| compound | space group | case | theory | remark | result |
|---|---|---|---|---|---|
| hafnium diboride | P6/mmm, hexagonal | (0001) surface, AlB<sub>2</sub> structure, slab thickness 17.4 Å, relaxed in a 1×1 cell, interlayer spacing 1.74 Å at the cut, B and Hf terminations on opposite surfaces | r2SCAN meta-GGA | r2SCAN probably overstates the clean faces' magnetism | work function (on the side cut with B outermost) 6.21 eV; work function (on the side cut with Hf outermost) 4.38 eV |
| molybdenum | Im-3m, cubic | decohesion at a (100) layer of silver atoms substituting for molybdenum, silver sheet concentration 2.52/nm², equivalent to 1 in every 4 primitive planar cells, neutral supercell, split at an interlayer distance of 1.58 Å and then relaxed, Ag on the exposed face | r2SCAN meta-GGA | r2SCAN probably overstates the clean faces' magnetism | work function (of the face with Ag) 3.77 eV |